Computed values

Mg$_{2}$CdS$_{3}$ (space group Cmc2$_{1}$) by r2SCAN+rVV10 (remark: without LO-TO splitting) → maximum zone-center phonon frequency (no LO-TO splitting) 355 cm⁻¹
Mg$_{4}$MnSe$_{5}$ (space group I$\bar{4}$) by r2SCAN+rVV10 (remark: without LO-TO splitting) → maximum zone-center phonon frequency (no LO-TO splitting) 298 cm⁻¹
CsK(ClO$_{4}$)$_{2}$ (space group R$\bar{3}$m) by r2SCANh (remark: without LO-TO splitting) → maximum zone-center phonon frequency (no LO-TO splitting) 1170 cm⁻¹
HgGa$_{2}$Se$_{2}$ (space group R$\bar{3}$m) by r2SCAN+D4 (remark: without LO-TO splitting) → maximum zone-center phonon frequency (no LO-TO splitting) 312 cm⁻¹
K2NiF4-type Ba$_{2}$SnO$_{4}$ by r2SCAN0 (remark: without LO-TO splitting) → maximum zone-center phonon frequency (no LO-TO splitting) 634 cm⁻¹
Li2TiSiO5 (space group P4/nmm) by r2SCAN (remark: without LO-TO splitting) → maximum zone-center phonon frequency (no LO-TO splitting) 1007 cm⁻¹
Ca$_{3}$MoO$_{6}$ (space group P2$_{1}$/c) by HSE06 (remark: without LO-TO splitting) → maximum zone-center phonon frequency (no LO-TO splitting) 804 cm⁻¹
Rb$_{2}$WO$_{4}$ (space group C2/m) by r2SCAN (remark: without LO-TO splitting) → maximum zone-center phonon frequency (no LO-TO splitting) 938 cm⁻¹
double perovskite Sr$_{2}$YOsO$_{6}$ by r2SCAN (remark: without LO-TO splitting) → maximum zone-center phonon frequency (no LO-TO splitting) 784 cm⁻¹
erbium aluminum garnet (Er$_{3}$Al$_{5}$O$_{12}$) by r2SCANh (remark: without LO-TO splitting) → maximum zone-center phonon frequency (no LO-TO splitting) 890 cm⁻¹
double perovskite Sr$_{2}$AlTaO$_{6}$ by r2SCANh (remark: without LO-TO splitting) → maximum zone-center phonon frequency (no LO-TO splitting) 881 cm⁻¹
Ca$_{2}$Hf$_{3}$O$_{8}$ (space group C2/m) by r2SCAN0 (remark: without LO-TO splitting) → maximum zone-center phonon frequency (no LO-TO splitting) 681 cm⁻¹